Simulation summary

formula; symmetry; method; result
C17H16AgClN2; P-1; r2SCAN with spin–orbit coupling; "VB spin splitting 0.00 meV; valence-band spin-splitting coefficient α 0.00 eV Å; conduction-electron spin splitting 0.00 meV; SOC-induced spin-splitting parameter α (conduction band) 0.00 eV Å"
Tl3AgTe2; P21/c; r2SCAN with spin–orbit coupling; "VB spin splitting 0.00 meV; valence-band spin-splitting coefficient α 0.00 eV Å; conduction-electron spin splitting 0.00 meV; SOC-induced spin-splitting parameter α (conduction band) 0.00 eV Å"
Sr3Ge2As4; C2/c; r2SCAN with spin–orbit coupling; "VB spin splitting 0.00 meV; valence-band spin-splitting coefficient α 0.00 eV Å; conduction-electron spin splitting 0.00 meV; SOC-induced spin-splitting parameter α (conduction band) 0.00 eV Å"
CaGeS3O12; R3c; r2SCAN with spin–orbit coupling; "VB spin splitting 0.00 meV; conduction-electron spin splitting 0.00 meV"
Ca2Fr3H7; I4/mmm; r2SCAN with spin–orbit coupling; "VB spin splitting 0.00 meV; valence-band spin-splitting coefficient α 0.00 eV Å; conduction-electron spin splitting 0.00 meV; SOC-induced spin-splitting parameter α (conduction band) 0.00 eV Å"
BeKP; Pnma; r2SCAN with spin–orbit coupling; "VB spin splitting 0.00 meV; valence-band spin-splitting coefficient α 0.00 eV Å; conduction-electron spin splitting 0.00 meV; SOC-induced spin-splitting parameter α (conduction band) 0.00 eV Å"
RaHf(BO3)2; R-3c; r2SCAN with spin–orbit coupling; "VB spin splitting 0.00 meV; valence-band spin-splitting coefficient α 0.00 eV Å; conduction-electron spin splitting 0.00 meV; SOC-induced spin-splitting parameter α (conduction band) 0.00 eV Å"
C16H12Cl2O3; Cc; r2SCAN with spin–orbit coupling; "VB spin splitting 0.00 meV; conduction-electron spin splitting 0.00 meV"
C14H4O6; P21/c; r2SCAN with spin–orbit coupling; "VB spin splitting 0.00 meV; valence-band spin-splitting coefficient α 0.00 eV Å; conduction-electron spin splitting 0.00 meV; SOC-induced spin-splitting parameter α (conduction band) 0.00 eV Å"
SnPbAt4; P2/m; r2SCAN with spin–orbit coupling; "VB spin splitting 0.00 meV; valence-band spin-splitting coefficient α 0.00 eV Å; conduction-electron spin splitting 0.00 meV; SOC-induced spin-splitting parameter α (conduction band) 0.00 eV Å"
CaHF3; Cmce; r2SCAN with spin–orbit coupling; "VB spin splitting 0.00 meV; valence-band spin-splitting coefficient α 0.00 eV Å; conduction-electron spin splitting 0.00 meV; SOC-induced spin-splitting parameter α (conduction band) 0.00 eV Å"
FrCaH3; Pm-3m; r2SCAN with spin–orbit coupling; "VB spin splitting 0.00 meV; valence-band spin-splitting coefficient α 0.00 eV Å; conduction-electron spin splitting 0.00 meV; SOC-induced spin-splitting parameter α (conduction band) 0.00 eV Å"
C12H5Cl2N5O7; P-1; r2SCAN with spin–orbit coupling; "VB spin splitting 0.00 meV; valence-band spin-splitting coefficient α 0.00 eV Å; conduction-electron spin splitting 0.00 meV; SOC-induced spin-splitting parameter α (conduction band) 0.00 eV Å"
HfBa4S6; R-3c; r2SCAN with spin–orbit coupling; "VB spin splitting 0.00 meV; valence-band spin-splitting coefficient α 0.00 eV Å; conduction-electron spin splitting 0.00 meV; SOC-induced spin-splitting parameter α (conduction band) 0.00 eV Å"
SnKSb; P63mc; r2SCAN with spin–orbit coupling; "VB spin splitting 95 meV; valence-band spin-splitting coefficient α 1.3 eV Å; conduction-electron spin splitting 13 meV"
In4Bi2S9; P21/m; r2SCAN with spin–orbit coupling; "VB spin splitting 0.00 meV; valence-band spin-splitting coefficient α 0.00 eV Å; conduction-electron spin splitting 0.00 meV; SOC-induced spin-splitting parameter α (conduction band) 0.00 eV Å"
C8H5F3N2O; P-1; r2SCAN with spin–orbit coupling; "VB spin splitting 0.00 meV; valence-band spin-splitting coefficient α 0.00 eV Å; conduction-electron spin splitting 0.00 meV; SOC-induced spin-splitting parameter α (conduction band) 0.00 eV Å"
Sc3NaCs2F12; R-3m; r2SCAN with spin–orbit coupling; "VB spin splitting 0.00 meV; valence-band spin-splitting coefficient α 0.00 eV Å; conduction-electron spin splitting 0.00 meV; SOC-induced spin-splitting parameter α (conduction band) 0.00 eV Å"
SrCaB5O9Cl·H2O; P1; r2SCAN with spin–orbit coupling; "VB spin splitting 0.00 meV; conduction-electron spin splitting 0.00 meV"
BaCd(SeO3)2; Pnma; r2SCAN with spin–orbit coupling; "VB spin splitting 0.00 meV; valence-band spin-splitting coefficient α 0.00 eV Å; conduction-electron spin splitting 0.00 meV; SOC-induced spin-splitting parameter α (conduction band) 0.00 eV Å"
In2Se3; Cc; r2SCAN with spin–orbit coupling; "VB spin splitting 0.00 meV; valence-band spin-splitting coefficient α 0.08 eV Å; conduction-electron spin splitting 0.00 meV; SOC-induced spin-splitting parameter α (conduction band) 0.10 eV Å"
Ag2Na3KAs2; Pm; r2SCAN with spin–orbit coupling; "VB spin splitting 0.00 meV; conduction-electron spin splitting 0.00 meV; SOC-induced spin-splitting parameter α (conduction band) 0.20 eV Å"
PdCa6O8; Fm-3m; r2SCAN with spin–orbit coupling; "VB spin splitting 0.00 meV; valence-band spin-splitting coefficient α 0.00 eV Å; conduction-electron spin splitting 0.00 meV; SOC-induced spin-splitting parameter α (conduction band) 0.00 eV Å"
Ag2CeRb2S4; C2/m; r2SCAN with spin–orbit coupling; "VB spin splitting 0.00 meV; valence-band spin-splitting coefficient α 0.00 eV Å; conduction-electron spin splitting 0.00 meV; SOC-induced spin-splitting parameter α (conduction band) 0.00 eV Å"